DFT results

tetragonal LuNiSiN (space group No. 129) by rSCAN => density of electronic states g(E) within roughly 0.2 eV on either side of the Fermi level 0.328 states/eV per atom
Sn3S2Se2Te2 (space group P3m1) by DFT (r2SCAN) => density of electronic states g(E) within roughly 0.2 eV on either side of the Fermi level 0.214 states/eV per atom